Simulation summary

When Si–Si bond hydrolysis by liquid water at the (100)-like SiHF-Si edge site of the H-terminated Si10 cage cluster (microsolvated by 3 additional waters, in pure water, associative channel) is calculated with ωB97M-V/SMD//B3LYP-D4 (remark: this method missed its lab check), the gas-phase electronic part of the Gibbs energy barrier at 25 °C is 80.6 kJ/mol, the continuum solvation part of the Gibbs energy barrier at 25 °C is -52.9 kJ/mol, the zero-point part of the Gibbs energy barrier at 25 °C is 1.2 kJ/mol, the thermal enthalpy part of the Gibbs energy barrier at 25 °C is 0.3 kJ/mol and the entropic (-TΔS) part of the Gibbs energy barrier at 25 °C is 43.7 kJ/mol.
We ran ωB97M-V/SMD//B3LYP-D4 on the aqueous cleavage of the B-F bond of [B(OH)2F-F]⁻ by acid hydrolysis with H3O⁺ (3 further explicit waters, etchant at 1 mol/L, dissociative path) (remark: this method missed its lab check) and found that its gas-phase electronic part of the Gibbs energy barrier at 25 °C is 51.7 kJ/mol, its continuum solvation part of the Gibbs energy barrier at 25 °C is -3.8 kJ/mol, its zero-point part of the Gibbs energy barrier at 25 °C is -2.9 kJ/mol, its thermal enthalpy part of the Gibbs energy barrier at 25 °C is -1.5 kJ/mol and its entropic (-TΔS) part of the Gibbs energy barrier at 25 °C is 3.7 kJ/mol.
We ran ωB97M-V/SMD//B3LYP-D4 on the aqueous cleavage of the B-O bond of [B(OH)2F-OSiH3]⁻ (a cluster model of borosilicate glass) by acid hydrolysis with H3O⁺ (dissociative reaction path, 1 M etchant, 3 added explicit waters) (remark: this method missed its lab check) and found that its gas-phase electronic part of the Gibbs energy barrier at 25 °C is 36.0 kJ/mol, its continuum solvation part of the Gibbs energy barrier at 25 °C is -1.0 kJ/mol, its zero-point part of the Gibbs energy barrier at 25 °C is -3.6 kJ/mol, its thermal enthalpy part of the Gibbs energy barrier at 25 °C is 0.0 kJ/mol and its entropic (-TΔS) part of the Gibbs energy barrier at 25 °C is 1.1 kJ/mol.
We ran ωB97M-V/SMD//B3LYP-D4 on HF2⁻-mediated cleavage of the Ge-O bond of Ge(OH)3-OH in water (3 extra explicit H2O, [etchant] = 1 M, associative pathway) (remark: this method missed its lab check) and found that its gas-phase electronic part of the Gibbs energy barrier at 25 °C is -128.0 kJ/mol, its continuum solvation part of the Gibbs energy barrier at 25 °C is 88.9 kJ/mol, its zero-point part of the Gibbs energy barrier at 25 °C is 13.2 kJ/mol, its thermal enthalpy part of the Gibbs energy barrier at 25 °C is -1.2 kJ/mol and its entropic (-TΔS) part of the Gibbs energy barrier at 25 °C is 53.5 kJ/mol.
When the Ge-O hydrolysis step in acidic wet etching of GeO2 (modeled by the Ge(OH)3-OGe(OH)3 cluster) with aqueous H3O⁺ (3 extra explicit H2O, [etchant] = 1 M, associative pathway) is calculated with ωB97M-V/SMD//B3LYP-D4 (remark: this method missed its lab check; probably too high, as the hydronium must stay beside the bond), the gas-phase electronic part of the Gibbs energy barrier at 25 °C is -39.2 kJ/mol, the continuum solvation part of the Gibbs energy barrier at 25 °C is 19.8 kJ/mol, the zero-point part of the Gibbs energy barrier at 25 °C is 8.8 kJ/mol, the thermal enthalpy part of the Gibbs energy barrier at 25 °C is -8.3 kJ/mol and the entropic (-TΔS) part of the Gibbs energy barrier at 25 °C is 73.8 kJ/mol.
When the aqueous cleavage of the Al-O bond of AlF2(H2O)-OAl(OH)2(H2O) (a cluster model of Al2O3) by acid hydrolysis with H3O⁺ (3 further explicit waters, etchant at 1 mol/L, hydrolysis) is calculated with ωB97M-V/SMD//B3LYP-D4 (remark: this method missed its lab check; the metal has fewer neighbors than in many solids, so may react far more easily than its film; the metal may hold too few waters; ωB97M-V's barriers on metals are below measured ones; forms with a further bridge, which can be much lower, were left out), the gas-phase electronic part of the Gibbs energy barrier at 25 °C is 98.1 kJ/mol, the continuum solvation part of the Gibbs energy barrier at 25 °C is -49.9 kJ/mol, the zero-point part of the Gibbs energy barrier at 25 °C is 0.6 kJ/mol, the thermal enthalpy part of the Gibbs energy barrier at 25 °C is -3.7 kJ/mol and the entropic (-TΔS) part of the Gibbs energy barrier at 25 °C is 7.9 kJ/mol.
We ran ωB97M-V/SMD//B3LYP-D4 on the oxidation by CH3COOOH in aqueous solution of the Si–Ge bond in SiGe under native oxide (modeled as a Si(OSiH3)3-GeH3 cluster) (3 extra explicit H2O, [etchant] = 1 M, multistep oxidation pathway) (remark: this method missed its lab check; ωB97M-V's barriers for Ge and SiGe are far above those from measured etch rates) and found that its gas-phase electronic part of the Gibbs energy barrier at 25 °C is 17.4 kJ/mol, its continuum solvation part of the Gibbs energy barrier at 25 °C is -6.3 kJ/mol, its zero-point part of the Gibbs energy barrier at 25 °C is 7.6 kJ/mol, its thermal enthalpy part of the Gibbs energy barrier at 25 °C is -5.1 kJ/mol and its entropic (-TΔS) part of the Gibbs energy barrier at 25 °C is 72.8 kJ/mol.
We ran ωB97M-V/SMD//B3LYP-D4 on the aqueous cleavage of the Si-O bond of Si(OSi(OH)3)(OH)2-OSi(OH)3 (a cluster model of SiO2) by acid hydrolysis with H3O⁺ (3 further explicit waters, etchant at 1 mol/L, associative path) (remark: this method missed its lab check; probably too high, as the hydronium must stay beside the bond) and found that its gas-phase electronic part of the Gibbs energy barrier at 25 °C is -50.3 kJ/mol, its continuum solvation part of the Gibbs energy barrier at 25 °C is 67.4 kJ/mol, its zero-point part of the Gibbs energy barrier at 25 °C is 4.3 kJ/mol, its thermal enthalpy part of the Gibbs energy barrier at 25 °C is -5.3 kJ/mol and its entropic (-TΔS) part of the Gibbs energy barrier at 25 °C is 66.8 kJ/mol.
We ran ωB97M-V/SMD//B3LYP-D4 on the aqueous cleavage of the Si-Si bond of Si(OH)-Si under the dimer of a nine-atom cage cut from Si(100) and capped with H (a cluster model of silicon) by water (3 further explicit waters, in pure water, direct path with no adduct) (remark: this method missed its lab check) and found that its gas-phase electronic part of the Gibbs energy barrier at 25 °C is 87.4 kJ/mol, its continuum solvation part of the Gibbs energy barrier at 25 °C is -46.5 kJ/mol, its zero-point part of the Gibbs energy barrier at 25 °C is 3.1 kJ/mol, its thermal enthalpy part of the Gibbs energy barrier at 25 °C is -1.4 kJ/mol and its entropic (-TΔS) part of the Gibbs energy barrier at 25 °C is 48.2 kJ/mol.
When the Ga-O bond-breaking step in the aqueous H3PO4 etching of In, Ga, Zn or Sn oxide (e.g. IGZO or ITO, modeled by the Ga(OH)2(H2O)-OIn(OH)2(H2O) cluster) (microsolvated by 3 extra waters, 1 mol/L etchant, metal binds the entering ligand first) is calculated with ωB97M-V/SMD//B3LYP-D4 (remark: this method missed its lab check; the metal has fewer neighbors than in many solids, so may react far more easily than its film; the metal may hold too few waters; ωB97M-V's barriers on metals are below measured ones; forms with a further bridge, which can be much lower, were left out), the gas-phase electronic part of the Gibbs energy barrier at 25 °C is 64.9 kJ/mol, the continuum solvation part of the Gibbs energy barrier at 25 °C is -10.2 kJ/mol, the zero-point part of the Gibbs energy barrier at 25 °C is -8.5 kJ/mol, the thermal enthalpy part of the Gibbs energy barrier at 25 °C is -1.4 kJ/mol and the entropic (-TΔS) part of the Gibbs energy barrier at 25 °C is 3.2 kJ/mol.
We ran ωB97M-V/SMD//B3LYP-D4 on the aqueous Ge(OGeH3)(OH)2-OGeH3 + F⁻ reaction (Ge–O cleavage, GeO2 cluster model) (3 extra explicit H2O, [etchant] = 1 M, associative pathway) (remark: this method missed its lab check) and found that its gas-phase electronic part of the Gibbs energy barrier at 25 °C is -63.4 kJ/mol, its continuum solvation part of the Gibbs energy barrier at 25 °C is 65.1 kJ/mol, its zero-point part of the Gibbs energy barrier at 25 °C is 2.8 kJ/mol, its thermal enthalpy part of the Gibbs energy barrier at 25 °C is -7.2 kJ/mol and its entropic (-TΔS) part of the Gibbs energy barrier at 25 °C is 73.9 kJ/mol.
When the aqueous cleavage of the Sn-O bond of Sn(CH3)(OH)2-OSn(OH)2CH3 (a cluster model of a tin-oxo resist) by H2O2 (keeping its O-O bond) (microsolvated by 3 extra waters, 1 mol/L etchant, metal binds the entering ligand first) is calculated with ωB97M-V/SMD//B3LYP-D4 (remark: this method missed its lab check; the metal has fewer neighbors than in many solids, so may react far more easily than its film; the metal may hold too few waters; ωB97M-V's barriers on metals are below measured ones; forms with a further bridge, which can be much lower, were left out), the gas-phase electronic part of the Gibbs energy barrier at 25 °C is 84.9 kJ/mol, the continuum solvation part of the Gibbs energy barrier at 25 °C is -40.6 kJ/mol, the zero-point part of the Gibbs energy barrier at 25 °C is -17.6 kJ/mol, the thermal enthalpy part of the Gibbs energy barrier at 25 °C is -2.9 kJ/mol and the entropic (-TΔS) part of the Gibbs energy barrier at 25 °C is 5.6 kJ/mol.
We ran ωB97M-V/SMD//B3LYP-D4 on the Si–H hydrolysis step for Si(SiH3)3-H in water, facilitated by HF (silicon cluster model) (3 extra explicit H2O, [etchant] = 1 M, associative pathway) (remark: this method missed its lab check) and found that its gas-phase electronic part of the Gibbs energy barrier at 25 °C is 175.6 kJ/mol, its continuum solvation part of the Gibbs energy barrier at 25 °C is -83.4 kJ/mol, its zero-point part of the Gibbs energy barrier at 25 °C is -6.6 kJ/mol, its thermal enthalpy part of the Gibbs energy barrier at 25 °C is -2.5 kJ/mol and its entropic (-TΔS) part of the Gibbs energy barrier at 25 °C is 57.8 kJ/mol.
We ran ωB97M-V/SMD//B3LYP-D4 on the aqueous cleavage of the Si-H bond of Si(SiH3)(NH2)(OH)-H (a cluster model of silicon with nitrogen) by OH⁻ (3 further explicit waters, etchant at 1 mol/L, associative path) (remark: this method missed its lab check) and found that its gas-phase electronic part of the Gibbs energy barrier at 25 °C is 34.1 kJ/mol, its continuum solvation part of the Gibbs energy barrier at 25 °C is 6.6 kJ/mol, its zero-point part of the Gibbs energy barrier at 25 °C is -1.1 kJ/mol, its thermal enthalpy part of the Gibbs energy barrier at 25 °C is -3.5 kJ/mol and its entropic (-TΔS) part of the Gibbs energy barrier at 25 °C is 8.5 kJ/mol.
We ran ωB97M-V/SMD//B3LYP-D4 on the aqueous cleavage of the Si-O bond of Si(OH)3-OSO2OH (a cluster model of SiO2 in sulfuric acid) by H3PO4 (3 extra explicit H2O, [etchant] = 1 M, associative pathway) (remark: this method missed its lab check) and found that its gas-phase electronic part of the Gibbs energy barrier at 25 °C is -1.7 kJ/mol, its continuum solvation part of the Gibbs energy barrier at 25 °C is 36.7 kJ/mol, its zero-point part of the Gibbs energy barrier at 25 °C is 0.1 kJ/mol, its thermal enthalpy part of the Gibbs energy barrier at 25 °C is -2.1 kJ/mol and its entropic (-TΔS) part of the Gibbs energy barrier at 25 °C is 3.6 kJ/mol.
When the aqueous cleavage of the Si-C bond of Si(OH)3-CH=CH2 (a cluster model of a low-k film, as made or after a plasma) by HF2⁻ (3 further explicit waters, etchant at 1 mol/L, associative path) is calculated with ωB97M-V/SMD//B3LYP-D4 (remark: this method missed its lab check), the gas-phase electronic part of the Gibbs energy barrier at 25 °C is 15.9 kJ/mol, the continuum solvation part of the Gibbs energy barrier at 25 °C is 42.3 kJ/mol, the zero-point part of the Gibbs energy barrier at 25 °C is 6.7 kJ/mol, the thermal enthalpy part of the Gibbs energy barrier at 25 °C is -1.3 kJ/mol and the entropic (-TΔS) part of the Gibbs energy barrier at 25 °C is 56.3 kJ/mol.
When Si–N bond cleavage by aqueous HF2⁻ in the silicon nitride cluster model Si(NH2)3-NHSi(NH2)3 (3 extra explicit H2O, [etchant] = 1 M, associative pathway) is calculated with ωB97M-V/SMD//B3LYP-D4 (remark: this method missed its lab check; probably overstates the barrier, as another protonated group would leave first; ωB97M-V's Si-N barriers are far below those from measured etch rates), the gas-phase electronic part of the Gibbs energy barrier at 25 °C is 16.2 kJ/mol, the continuum solvation part of the Gibbs energy barrier at 25 °C is 52.1 kJ/mol, the zero-point part of the Gibbs energy barrier at 25 °C is -13.5 kJ/mol, the thermal enthalpy part of the Gibbs energy barrier at 25 °C is -1.3 kJ/mol and the entropic (-TΔS) part of the Gibbs energy barrier at 25 °C is 2.8 kJ/mol.
When the breaking of the Si–N bond by two molecules of aqueous HF in a SiF3-NHSiH3 cluster representing silicon nitride (reactants plus 3 explicit H2O, preformed etchant complex conc. 1 M, associative mechanism) is calculated with ωB97M-V/SMD//B3LYP-D4 (remark: this method missed its lab check; rough, as its top isn't a saddle; ωB97M-V's Si-N barriers are far below those from measured etch rates), the gas-phase electronic part of the Gibbs energy barrier at 25 °C is 100.2 kJ/mol, the continuum solvation part of the Gibbs energy barrier at 25 °C is -37.6 kJ/mol, the zero-point part of the Gibbs energy barrier at 25 °C is -14.5 kJ/mol, the thermal enthalpy part of the Gibbs energy barrier at 25 °C is 3.8 kJ/mol and the entropic (-TΔS) part of the Gibbs energy barrier at 25 °C is -9.2 kJ/mol.
We ran ωB97M-V/SMD//B3LYP-D4 on the aqueous cleavage of the Si-O bond of SiF3-OAs(OH)2 (a cluster model of arsenic-doped oxide) by HF (3 further explicit waters, etchant at 1 mol/L, associative path) (remark: this method missed its lab check) and found that its gas-phase electronic part of the Gibbs energy barrier at 25 °C is -27.2 kJ/mol, its continuum solvation part of the Gibbs energy barrier at 25 °C is 5.4 kJ/mol, its zero-point part of the Gibbs energy barrier at 25 °C is 8.8 kJ/mol, its thermal enthalpy part of the Gibbs energy barrier at 25 °C is -3.4 kJ/mol and its entropic (-TΔS) part of the Gibbs energy barrier at 25 °C is 59.5 kJ/mol.
When the aqueous cleavage of the Ga-O bond of [Ga(OH)3-OSi(OH)3]⁻ (a cluster model of a silicate of Ga) by H2O2 (keeping its O-O bond) (microsolvated by 3 extra waters, 1 mol/L etchant, metal binds the entering ligand first) is calculated with ωB97M-V/SMD//B3LYP-D4 (remark: this method missed its lab check; the metal has fewer neighbors than in many solids, so may react far more easily than its film; the metal may hold too few waters; ωB97M-V's barriers on metals are below measured ones; forms with a further bridge, which can be much lower, were left out), the gas-phase electronic part of the Gibbs energy barrier at 25 °C is 115.6 kJ/mol, the continuum solvation part of the Gibbs energy barrier at 25 °C is -31.5 kJ/mol, the zero-point part of the Gibbs energy barrier at 25 °C is -19.3 kJ/mol, the thermal enthalpy part of the Gibbs energy barrier at 25 °C is -1.9 kJ/mol and the entropic (-TΔS) part of the Gibbs energy barrier at 25 °C is 4.1 kJ/mol.
We ran ωB97M-V/SMD//B3LYP-D4 on the aqueous cleavage of the Si-N bond of SiCl(OH)2-NHSiH3 (a cluster model of nitride with leftover Cl) by HF with H3O⁺ (3 further explicit waters, etchant at 1 mol/L, its parts already together, associative path) (remark: this method missed its lab check; ωB97M-V's Si-N barriers are far below those from measured etch rates) and found that its gas-phase electronic part of the Gibbs energy barrier at 25 °C is -89.2 kJ/mol, its continuum solvation part of the Gibbs energy barrier at 25 °C is 66.9 kJ/mol, its zero-point part of the Gibbs energy barrier at 25 °C is 12.5 kJ/mol, its thermal enthalpy part of the Gibbs energy barrier at 25 °C is 0.5 kJ/mol and its entropic (-TΔS) part of the Gibbs energy barrier at 25 °C is 53.7 kJ/mol.
When the reaction of H2O2 with GaF2(H2O)–OGa(OH)2(H2O) (model compound for Ga2O3) in water that cleaves the Ga–O linkage but not the reagent's O–O bond (microsolvated by 3 extra waters, 1 mol/L etchant, metal binds the entering ligand first) is calculated with ωB97M-V/SMD//B3LYP-D4 (remark: this method missed its lab check; the metal has fewer neighbors than in many solids, so may react far more easily than its film; the metal may hold too few waters; ωB97M-V's barriers on metals are below measured ones; forms with a further bridge, which can be much lower, were left out), the gas-phase electronic part of the Gibbs energy barrier at 25 °C is 73.3 kJ/mol, the continuum solvation part of the Gibbs energy barrier at 25 °C is -32.2 kJ/mol, the zero-point part of the Gibbs energy barrier at 25 °C is 1.3 kJ/mol, the thermal enthalpy part of the Gibbs energy barrier at 25 °C is -5.0 kJ/mol and the entropic (-TΔS) part of the Gibbs energy barrier at 25 °C is 11.3 kJ/mol.
We ran ωB97M-V/SMD//B3LYP-D4 on the Si-C bond-breaking step in wet etching of low-k OSG (modeled by the SiF3-CH3 cluster) by aqueous F⁻ (1 further explicit water, etchant at 1 mol/L, associative path) (remark: this method missed its lab check; with so few waters the separated reactants lie too high, so the etchant seems too reactive) and found that its gas-phase electronic part of the Gibbs energy barrier at 25 °C is 150.2 kJ/mol, its continuum solvation part of the Gibbs energy barrier at 25 °C is -24.8 kJ/mol, its zero-point part of the Gibbs energy barrier at 25 °C is -5.5 kJ/mol, its thermal enthalpy part of the Gibbs energy barrier at 25 °C is -6.9 kJ/mol and its entropic (-TΔS) part of the Gibbs energy barrier at 25 °C is 17.6 kJ/mol.
We ran ωB97M-V/SMD//B3LYP-D4 on the aqueous cleavage of the Si-H bond of Si(AsH2)(SiH3)(OH)-H (a cluster model of silicon with arsenic) by water (microsolvated by 3 additional waters, in pure water, associative channel) (remark: this method missed its lab check) and found that its gas-phase electronic part of the Gibbs energy barrier at 25 °C is 62.3 kJ/mol, its continuum solvation part of the Gibbs energy barrier at 25 °C is -0.5 kJ/mol, its zero-point part of the Gibbs energy barrier at 25 °C is -6.5 kJ/mol, its thermal enthalpy part of the Gibbs energy barrier at 25 °C is -2.0 kJ/mol and its entropic (-TΔS) part of the Gibbs energy barrier at 25 °C is 48.2 kJ/mol.